Calculated properties

Q: What does r2SCAN+rVV10 give for polar orthorhombic Hf0.5Zr0.5O2 (space group 29) with cation-site Ho at 18.8% and compensating O vacancies on 4.69% of the O sublattice (zero external stress, one Hf13Zr13Ho6O61 SQS supercell, one domain, index 1 for the long axis and 3 for the polar axis, pointing along P relative to fluorite) (remark: the polar phase is strongly distorted; a more distorted form of the stress-free polar phase is lower; functionals disagree widely)?
A: The clamped-ion piezoelectric constant e33 is 0.41 C/m² and the internal-strain part of the piezoelectric constant e33 is -0.55 C/m².

Q: What does r2SCAN+rVV10 give for polar orthorhombic Hf0.5Zr0.5O2 (space group Pca2_1) with 6.25% of the cations replaced by Sc and 3.12% of the anions replaced by Cl (zero external stress, one Hf15Zr15Sc2O62Cl2 SQS supercell, one domain, index 1 for the long axis and 3 for the polar axis, pointing along P relative to fluorite)?
A: The clamped-ion piezoelectric constant e33 is 0.59 C/m², the internal-strain part of the piezoelectric constant e33 is -2.27 C/m² and the clamped-ion elastic constant C33 is 417 GPa.